clean TiN(100), tetrakis(tert-butoxo)hafnium adsorbed, surface cell area 1.78 nm²
functional: r2SCAN+rVV10
remark: not checked against measurements
molecular ΔE<sub>ads</sub> (negative for binding): -3.72 eV

a-HfO<sub>2</sub> (6.7 OH/nm²), reaction Hf(NMe2)4 → HfC8H24N4(H)* (in which the surface's O-H bond parts, with what it took from the surface in brackets; Hf(NMe2)4 = tetrakis(dimethylamido)hafnium) at a full inhibitor layer of 1,2-ethanedithiol (bound by ethanedithiol + OH* → C2H5S2* + H2O; 3.3 per nm²), less one molecule per cell,, A = 1.19 nm², P = 10 Pa
functional: transition-state theory on optB88-vdW//r2SCAN+rVV10
remark: not checked against measurements; from a constrained structure, not a true saddle; one patch of a glass that a learned potential made; the product can fall back, so it assumes a further step that takes 1 s; with estimated vibrations
lg(r<sub>net</sub> / s⁻¹) per site, competing pathways excluded, T = 150 °C: 1.3
lg(r<sub>net</sub> / s⁻¹) per site, competing pathways excluded, T = 250 °C: -3.0
lg(r<sub>net</sub> / s⁻¹) per site, competing pathways excluded, T = 350 °C: -5.8

a-SiO<sub>2</sub> (4.1 OH/nm²), reaction O-H* + CCTBA → O-Co2(CO)6(C6H10·H)* (CCTBA = dicobalt hexacarbonyl tert-butylacetylene) at a full inhibitor layer of (dimethylamino)trimethylsilane (bound by SiMe3(NMe2) + H* → SiC3H9* + C2H7N; 2.8 per nm²), less one molecule per cell,, A = 1.45 nm², P = 10 Pa
functional: transition-state theory on rev-vdW-DF2//r2SCAN+rVV10
remark: not checked against measurements; no saddle was found; one patch of a glass that a learned potential made; the product can fall back, so it assumes a further step that takes 1 s; the products lie above the transition state; the slab has a lower form; with estimated vibrations
lg(r<sub>net</sub> / s⁻¹) per site, competing pathways excluded, T = 150 °C: -31.6
lg(r<sub>net</sub> / s⁻¹) per site, competing pathways excluded, T = 250 °C: -28.7
lg(r<sub>net</sub> / s⁻¹) per site, competing pathways excluded, T = 350 °C: -26.7

clean tungsten (110) surface, reaction MoCl5 → MoCl4* + Cl* at a full inhibitor layer of (3-aminopropyl)triethoxysilane (bound by APTES → SiC7H18NO2* + C2H5O*; 1.3 per nm²), less one molecule per cell,, A = 1.48 nm², P = 10 Pa
functional: transition-state theory on rev-vdW-DF2//r2SCAN+rVV10
remark: not checked against measurements; its electronic state is in doubt; with estimated vibrations
log10 of the rate constant from the adsorbed state in s⁻¹ at 400 °C: 12.1

bare Ru(0001), reaction [C12H28NSi]* + HfCl4 → Cl* + [C12H28NSi]HfCl3* at a full inhibitor layer of (dimethylamino)dimethyl(octyl)silane (bound by SiMe2(nOct)(NMe2) → SiC12H28N* + ½ H2; 1.9 per nm²), 1.57 nm² cell, gas at 10 Pa
functional: transition-state theory on optB88-vdW//r2SCAN+rVV10
remark: not checked against measurements; an unconfirmed saddle; the product can fall back, so it assumes a further step that takes 1 s; with estimated vibrations
lg(r<sub>net</sub> / s⁻¹) per site, competing pathways excluded, T = 150 °C: -14.7
lg(r<sub>net</sub> / s⁻¹) per site, competing pathways excluded, T = 250 °C: -14.5
lg(r<sub>net</sub> / s⁻¹) per site, competing pathways excluded, T = 350 °C: -14.4

bare Cu(111), reaction C2H5S* → C2H4 + SH* at a full inhibitor layer of diethyl disulfide (bound by Et2S2 → 2 C2H5S*; 2.7 per nm²), 1.48 nm² cell
functional: r2SCAN+rVV10
d(H–S) of the new bond in the product: 1.37 Å